Calculated properties

Crystal; Space group; Case; measured; Method; Result
rutile TiO2; P42/mnm; Fe on Ti's site; -; r²SCAN, against HSE06's band edges; "defect's donor level, below the conduction-band bottom 2.40 eV; defect's acceptor level, above the valence-band top 1.12 eV; defect's deepest level, from the nearer band edge 1.12 eV"
Co₄Zr₃Ge₄(110) surface; Immm, No. 71; -; -; r2SCAN meta-GGA; surface energy 2.04 J/m²
2H-Si; -; -; Si (phase not stated): smallest direct gap = 3.4 eV (4.2 K, at Γ point); HSE06 hybrid DFT; computed least direct gap 1.70 eV
ScNbGe; P4/nmm; -; -; r2SCAN meta-GGA; "elongation of the equilibrium shape 1; flatness of the equilibrium shape 1.468; share of the equilibrium shape on its main form of face 34 %; mean surface energy of the equilibrium shape 1.58 J/m²; formation energy of a 5 nm particle -0.473 eV per atom; sphericity of the equilibrium shape 0.90"
Cu₄La₃; Cmcm, No. 63; -; -; r2SCAN meta-GGA; bulk modulus 62 GPa
La3MnGaS7; P63; -; -; r2SCAN meta-GGA; bulk modulus 60 GPa
InCsF₃(100) surface; Fm3̄m, No. 225; -; -; r2SCAN meta-GGA; surface energy 0.18 J/m²
ZrGa₅La₃O₁₄; P321, No. 150; -; -; HSE06 hybrid DFT; "computed least direct gap 5.64 eV; computed band gap with spin-orbit coupling 5.57 eV"
TiHf₂N₂; Immm, No. 71; -; -; r2SCAN meta-GGA; bulk modulus 209 GPa
Sr₂SiTe₂Se₂; P2₁/m, No. 11; -; -; r²SCAN+rVV10; "elongation of the equilibrium shape 1.15; flatness of the equilibrium shape 1.165; share of the equilibrium shape on its main form of face 40 %; mean surface energy of the equilibrium shape 0.39 J/m²; formation energy of a 5 nm particle -1.316 eV per atom; sphericity of the equilibrium shape 0.87"
Sn₄MgCa₂₃O₃₂; Cmmm, No. 65; -; -; r²SCANh; computed band gap 4.77 eV
SiTe₈Se₇O₃₂; P1, No. 1; -; -; r²SCANh; computed band gap 4.25 eV
alpha-Co₂P₂O₇; -; -; -; r²SCAN+U; "largest atomic moment 2.65 μB; magnetisation 0.00 T; lead of parallel spins over the best other order -3 meV per magnetic atom"
W₂Sr₃O₉; C2/c, No. 15; -; -; HSE06 hybrid DFT; net moment 0.00 μB per atom
Zr₂HfN₃; Immm, No. 71; -; -; r2SCAN meta-GGA; "mean surface energy of the equilibrium shape 1.60 J/m²; share of the equilibrium shape on its main form of face 66.2 %; flatness of the equilibrium shape 1; elongation of the equilibrium shape 1; sphericity of the equilibrium shape 0.81; formation energy of a 5 nm particle -1.747 eV per atom"
FeCoSn2; P2/m; -; -; r2SCAN meta-GGA; bulk modulus 107 GPa